At the HSE06 hybrid DFT level, rhombohedral MoV3O6 (R3, #146) (remark: without spin-orbit coupling) shows a HSE06 conduction-band complexity factor of 0.8, a HSE06 conduction-band effective mass in the light-mass direction of 2.74 mₑ, a HSE06 conduction-band effective mass in the heavy-mass direction of 4.08 mₑ, a minimum same-k energy spacing from the lowest conduction band to the next near the conduction band minimum in HSE06 of 0.64 eV, an assured HSE06 conduction-band complexity factor of 0.8 and an assured electron density-of-states effective mass (HSE06) of 2.97 mₑ.
At the HSE06 hybrid DFT level, tetragonal ZnBaPF (P4/nmm, #129) shows a HSE06 conduction-band complexity factor of 1.8, a HSE06 conduction-band effective mass in the light-mass direction of 0.18 mₑ, a HSE06 conduction-band effective mass in the heavy-mass direction of 2.02 mₑ, a minimum same-k energy spacing from the lowest conduction band to the next near the conduction band minimum in HSE06 of 0.96 eV, an assured HSE06 conduction-band complexity factor of 1.8 and an assured electron density-of-states effective mass (HSE06) of 0.39 mₑ.
According to HSE06 hybrid DFT, rhombohedral AlGeTe (R-3m, #166) has a HSE06 conduction-band complexity factor of 1.4, a HSE06 conduction-band effective mass in the light-mass direction of 0.08 mₑ, a HSE06 conduction-band effective mass in the heavy-mass direction of 0.52 mₑ, a minimum same-k energy spacing from the lowest conduction band to the next near the conduction band minimum in HSE06 of 0.46 eV, an assured HSE06 conduction-band complexity factor of 1.4 and an assured electron density-of-states effective mass (HSE06) of 0.13 mₑ.
According to HSE06 hybrid DFT, tetragonal In2GeS (I-42d, #122) has a HSE06 conduction-band complexity factor of 0.9, a HSE06 conduction-band effective mass in the light-mass direction of 0.05 mₑ, a HSE06 conduction-band effective mass in the heavy-mass direction of 0.06 mₑ, a minimum same-k energy spacing from the lowest conduction band to the next near the conduction band minimum in HSE06 of 1.64 eV, an assured HSE06 conduction-band complexity factor of 0.9 and an assured electron density-of-states effective mass (HSE06) of 0.05 mₑ.
According to HSE06 hybrid DFT, triclinic WSrN3 (P1, #1) has a HSE06 conduction-band complexity factor of 2.8, a HSE06 conduction-band effective mass in the light-mass direction of 0.49 mₑ, a HSE06 conduction-band effective mass in the heavy-mass direction of 34.7 mₑ, a minimum same-k energy spacing from the lowest conduction band to the next near the conduction band minimum in HSE06 of 1.32 eV, an assured HSE06 conduction-band complexity factor of 2.3 and an assured electron density-of-states effective mass (HSE06) of 1.68 mₑ.
At the HSE06 hybrid DFT level, orthorhombic InSmBa2Se5 (Cmc21, #36) (remark: without spin-orbit coupling) shows a HSE06 conduction-band complexity factor of 1, a HSE06 conduction-band effective mass in the light-mass direction of 0.17 mₑ, a HSE06 conduction-band effective mass in the heavy-mass direction of 0.49 mₑ, a minimum same-k energy spacing from the lowest conduction band to the next near the conduction band minimum in HSE06 of 0.50 eV, an assured HSE06 conduction-band complexity factor of 1 and an assured electron density-of-states effective mass (HSE06) of 0.26 mₑ.
At the HSE06 hybrid DFT level, triclinic AsTeSe2 (P1, #1) shows a HSE06 conduction-band complexity factor of 2.6, a HSE06 conduction-band effective mass in the light-mass direction of 0.13 mₑ, a HSE06 conduction-band effective mass in the heavy-mass direction of 1.86 mₑ, a minimum same-k energy spacing from the lowest conduction band to the next near the conduction band minimum in HSE06 of 0.40 eV, an assured HSE06 conduction-band complexity factor of 2.6 and an assured electron density-of-states effective mass (HSE06) of 0.61 mₑ.
According to HSE06 hybrid DFT, inverse perovskite Sr3GeO (Pnma, #62) has a HSE06 conduction-band complexity factor of 1.1, a HSE06 conduction-band effective mass in the light-mass direction of 0.15 mₑ, a HSE06 conduction-band effective mass in the heavy-mass direction of 0.46 mₑ, a minimum same-k energy spacing from the lowest conduction band to the next near the conduction band minimum in HSE06 of 0.01 eV, an assured HSE06 conduction-band complexity factor of 1.1 and an assured electron density-of-states effective mass (HSE06) of 0.28 mₑ.
At the HSE06 hybrid DFT level, monoclinic BiNaO2 (C2/c, #15) shows a HSE06 conduction-band complexity factor of 1.2, a HSE06 conduction-band effective mass in the light-mass direction of 0.32 mₑ, a HSE06 conduction-band effective mass in the heavy-mass direction of 1.01 mₑ, a minimum same-k energy spacing from the lowest conduction band to the next near the conduction band minimum in HSE06 of 1.4 eV, an assured HSE06 conduction-band complexity factor of 1.2 and an assured electron density-of-states effective mass (HSE06) of 0.54 mₑ.
At the HSE06 hybrid DFT level, rhombohedral Sn2Ni2NbSc (R3m, #160) shows a HSE06 conduction-band complexity factor of 6.2, a HSE06 conduction-band effective mass in the light-mass direction of 0.59 mₑ, a HSE06 conduction-band effective mass in the heavy-mass direction of 0.59 mₑ, a minimum same-k energy spacing from the lowest conduction band to the next near the conduction band minimum in HSE06 of 0.97 eV, an assured HSE06 conduction-band complexity factor of 6.2 and an assured electron density-of-states effective mass (HSE06) of 1.99 mₑ.
According to HSE06 hybrid DFT, tetragonal Mo2TaO6 (P42/mnm, #136) (remark: without spin-orbit coupling) has a HSE06 conduction-band complexity factor of 0.9, a HSE06 conduction-band effective mass in the light-mass direction of 1.04 mₑ, a HSE06 conduction-band effective mass in the heavy-mass direction of 1.11 mₑ, a minimum same-k energy spacing from the lowest conduction band to the next near the conduction band minimum in HSE06 of 0.62 eV, an assured HSE06 conduction-band complexity factor of 0.9 and an assured electron density-of-states effective mass (HSE06) of 0.96 mₑ.
At the HSE06 hybrid DFT level, half-Heusler titanium nickel stannide (F-43m, #216) shows a HSE06 conduction-band complexity factor of 4.1, a HSE06 conduction-band effective mass in the light-mass direction of 0.60 mₑ, a HSE06 conduction-band effective mass in the heavy-mass direction of 0.60 mₑ, a minimum same-k energy spacing from the lowest conduction band to the next near the conduction band minimum in HSE06 of 0.98 eV, an assured HSE06 conduction-band complexity factor of 4.1 and an assured electron density-of-states effective mass (HSE06) of 1.53 mₑ.